tungsten germanide (WGe2) in I4/mmm, No. 139 was studied in BEEF-vdW, where its frequency of the lowest Γ-point optical mode (negative values denote imaginary frequencies) equals 166.0 cm^-1.
calcium gold phosphide (CaAu2P) in Cm, No. 8 was studied in PET-OMat-S (machine-learned potential), where its frequency of the lowest Γ-point optical mode (negative values denote imaginary frequencies) equals 46.85 cm^-1.